Simulation summary

PBE gives CuAlCr4S8 [F-43m] (+1% biaxial strain in the (111) plane) a theoretical energy gap of 0.00 eV.

rev-vdW-DF2 predicts that manganous chloride [C2/m] (-1% uniaxial strain along [100]) has a max. atomic spin moment m_s of 4.398 μ_B, an E_strain of 0.441 meV/atom and an applied uniaxial stress (σ > 0 for tension) of -0.507 GPa.

MACE-MPA-0 (machine-learned potential) predicts that ZrFe₂BaO₆ [P4/mmm] has a C11 of 270.4 GPa, a C12 of 117.5 GPa, a C13 of 91.54 GPa, a C33 of 278.3 GPa and a C44 of -15.55 GPa.

AM05 predicts that CoRh₄Fe₅ [P4/m] (remark: doubtful: it includes the strain energy of another functional's geometry) has a formation energy from the elements of 0.05 eV/atom.